crystal	symmetry	system	method	remark	result
CoAgCuAl	I4̄m2	biaxial ε∥ = +1%, (001) plane	PBE	-	mean density of states in a window of roughly ±0.4 eV centred on EF 0.855 states/eV per atom; largest local magnetic moment (spin contribution) 1.083 μB
ScAlN₂	C2/m	uniaxial [001] strain of -2%	PBEsol	without LO-TO splitting	highest-frequency Γ mode without LO–TO splitting 727 1/cm